DFT results

ClI3K4Na4O2 (Amm2, no. 38); r2SCAN (remark: doubtful: the cell and its end members may not have kept one structure); energy of mixing from K2Na2OI2 and K2Na2OCl2 in the I4/mmm structure: 9.620 meV/atom
K2Na2OICl (I4mm); MACE-MPA-0 (machine-learned potential); energy of mixing from K2Na2OI2 and K2Na2OCl2 in the I4/mmm structure: 7.810 meV/atom